Calculations on gas-phase negative ion formation via e⁻ + OsS₃ → OsS₂⁻ + S with PBE0-D3(BJ)//ωB97X-D3(BJ) (remark: not checked against measurements; includes a large, rough spin-orbit shift) yield a thermochemical threshold energy at 0 K of 2.00 eV. Calculations on the gas-phase dissociative ionization e⁻ + ZnH(NMe2) → ZnH + NMe2⁺ + 2 e⁻ with r2SCAN-D4//ωB97X-D3(BJ) (remark: not checked against measurements; a ground state's spin is unsure; the ion is taken intact, though it has a lower isomer) yield a thermochemical threshold energy at 0 K of 11.36 eV. With PBE0-D3(BJ)//ωB97X-D3(BJ), we obtain for the gas-phase dissociative ionization e⁻ + BCl(NMe3) → BCl + NMe3⁺ + 2 e⁻ (remark: not checked against measurements) a thermochemical threshold energy at 0 K of 8.19 eV. With PBE0-D3(BJ)//ωB97X-D3(BJ), we obtain for the gas-phase dissociative ionization e⁻ + WCl(NH2) → WCl + NH2⁺ + 2 e⁻ (remark: not checked against measurements; a ground state's spin is unsure) a thermochemical threshold energy at 0 K of 15.21 eV.